Simulation summary

crystal, system, theory, remark, result
gas-phase reaction GeMe3Et → GeHMe3 + C2H4, -, CCSD(T)//PBE0-D3(BJ), not checked against measurements, "H_TS − H_reactants at 298 K, single step 400.0 kJ/mol"
gas-phase ligand-exchange reaction RhCl(CO)2 + SiH2I2 → RhI(CO)2 + SiH2ClI, -, CCSD(T)//ωB97X-D3(BJ), "not checked against measurements; the saddle lies below the separated products; its basis overbinds saddles with such heavy atoms, so the barrier is probably too low", "ΔH‡ (298 K, singlet path, vs. separated reactants) -69.7 kJ/mol"
"CuCl + CH3OH → CuH(CH3O)Cl (gas phase, oxidative addition)", -, r2SCAN-D4//ωB97X-D3(BJ), the same calculation in ωB97M-V missed its lab check on activation energies, "TS enthalpy relative to isolated reactants (triplet surface, T = 298 K) 188.4 kJ/mol"
the gas-phase reaction BH2(tBu) → BH3 + Me2C=CH2, -, r2SCAN-D4//PBE0-D3(BJ), the same calculation in ωB97M-V missed its lab check; the saddle lies below the separated products, "H_TS − H_reactants at 298 K, single step 54.8 kJ/mol"
gas-phase reaction Ru(C2H5)Cp(CO) + Si(OH)2(OSiH3)2 → RuH(OSi(OH)(OSiH3)2)(C2H5)Cp(CO), second reactant: a molecular model of a geminal silanol; surface modeled: silica, PBE0-D3(BJ)//ωB97X-D3(BJ), not checked against measurements, "ΔH‡ (298 K, singlet path, vs. separated reactants) 63.8 kJ/mol"
gas-phase reaction SiMe2Cl2 + NH3 → SiMe2Cl(NH2) + HCl, -, r2SCAN-D4//PBE0-D3(BJ), not checked against measurements; the saddle lies below the separated products; the barrier from the reactants' complex may be much higher, "one-step enthalpic barrier at 298 K, measured from the isolated reactants 37.6 kJ/mol"
the gas-phase reaction TeH(NEtMe) → Te + HNEtMe, -, ωB97M-V//PBE0-D3(BJ), not checked against measurements; the products need a change of spin, "H_TS − H_reactants at 298 K, single step 138.7 kJ/mol; one-step Gibbs energy of the transition state relative to the reactants at 298 K and 1 bar 141 kJ/mol; one-step Gibbs energy of the transition state relative to the reactants at 500 K and 1 bar 142 kJ/mol; one-step Gibbs energy of the transition state relative to the reactants at 700 K and 1 bar 144 kJ/mol"
the gas-phase reaction Al(CH3)3 + SiH3NHSiH3 → Al(N(SiH3)2)(CH3)2 + CH4, second reactant: a molecular model of an imide bridge; surface modeled: silicon nitride, r2SCAN-D4//ωB97X-D3(BJ), not checked against measurements, "ΔH‡ (298 K, singlet path, vs. separated reactants) -9.5 kJ/mol"